Task: estimate the r2SCAN result for C15 GdMg2.
Answer: plasma frequency 2.52 eV, rms Fermi velocity 3.02 ×10⁵ m/s and resistivity times mean free path 24.9 ×10⁻¹⁶ Ω m²

Task: estimate the r2SCAN result for LaIrGa (space group P63/mmc).
Answer: plasma frequency 4.57 eV, rms Fermi velocity 5.19 ×10⁵ m/s, resistivity times mean free path 13.3 ×10⁻¹⁶ Ω m², lowest plasma frequency 4.51 eV, highest plasma frequency 4.69 eV and resistivity times mean free path along best axis 11.9 ×10⁻¹⁶ Ω m²